With PBE+D3, we obtain for a 2D form of ordered In0.25Ga0.75Se [Cm] (1-layer) an electron band mass of 0.16 mₑ.

Calculations on cubic BaTiO3 [Pm-3m] with DFT (PBE) yield a density ρ of 5.928 g/cc, an average nearest-neighbor distance of 2.180 Å, a unit cell dimension a of 4.027 Å and an average distance from Ba to its 12 nearest neighbors of 2.848 Å. When it is measured, the density is 6.02 g/cm³ (cubic) and a = 4 Å (cubic perovskite, high-temperature paraelectric phase).